Calculated properties

tetragonal Sr4LiHgPd8Sb6 (No. 121) by DFT-r2SCAN => volume 22.8 Å³ per atom
tetragonal Sn3Ge5 (No. 115), aluminum substitutional on germanium (AlGe) (next to 2 Ge and 2 Sn), 1 in every 20 substituted by DFT-HSE06 => density of states within about 0.4 eV of the Fermi level 0.114 states/eV per atom
AuCuIn, thin (001)-oriented layer, ~14 Å thick, indexed on the ordered crystal's axes, outermost In replaced by Sn by DFT-r2SCAN (remark: doubtful) => density of states within about 0.2 eV of the Fermi level 0.381 states/eV per atom
MnFe2Ge, thin (110)-oriented layer, around 8 angstroms thick, outermost iron swapped out for ruthenium by DFT-PBEsol (remark: doubtful) => work function 4.80 eV
In2Si2O7 (Fd-3m) by SevenNet-0 (machine-learned potential) => shear modulus (Hill average) 85.35 GPa, Young's modulus (Hill average) 228.1 GPa, elastic constant C11 386.7 GPa, elastic constant C12 155.4 GPa, elastic constant C44 69.53 GPa, Poisson's ratio (Hill average) 0.337
cubic BaIn2O4 (No. 227) by MS-B86bl (remark: doubtful) => hole mass (harmonic mean over directions) 2.833 m_e
Co2AsTe2 (P63/mmc), sheet, 2 layers by DFT (LDA) => work function 4.83 eV
hexagonal MgMn6P4 (No. 187), neutral vacant phosphorus site (VP) (9-fold site), 33-atom supercell, elemental reference states by DFT-r2SCAN => defect formation energy 3.81 eV
tetragonal HfZr4N5 (No. 139) by DFT-r2SCAN => energy of formation -1.99 eV per atom
orthorhombic Sr3As2(100) slab (No. 71), 11.4 Å thick by GAM => work function 3.12 eV
Y3Pd3Ag2 (P63/mcm), (10-11) surface, 8.8 Å film by DFT-PBEsol => surface energy 1.35 J/m²
trigonal NbMoSeTe3 (No. 156), neutral fluorine interstitial (F_i), 24-atom supercell, elemental reference states by optB86b-vdW (remark: doubtful: it includes the strain energy of another functional's geometry) => defect formation energy -2.25 eV